According to MACE-MPA-0 (machine-learned potential), neutral V(Si) (site 3 of 3) in Ge₅Si₃ (P3m1, No. 156) (supercell of 32 atoms, under silicon-rich conditions) has an E_form of 2.01 eV.